NbWS2Te2 in P3m1, neutral Te vacancy (next to 3 Nb), 24-atom cell, from the pure elements by PBE+D3(BJ) -> formation energy E_f 1.71 eV
Y2CeH9 in P-3m1, neutral H vacancy (next to 1 Ce, 10 H and 3 Y), 36-atom cell, from the pure elements by PET-OMat-S (machine-learned potential) -> formation energy E_f -0.01 eV
Hg3Zn2SeTe4 in #8, neutral Te vacancy (site 4 of 4), pure-element reservoirs, 30-atom supercell by DFT-PBEsol -> formation energy E_f 1.64 eV
In2GaAlO6 in P-6m2, neutral O vacancy (next to 3 Ga), 30-atom cell, from the pure elements by SevenNet-l3i5 (machine-learned potential) -> formation energy E_f 4.52 eV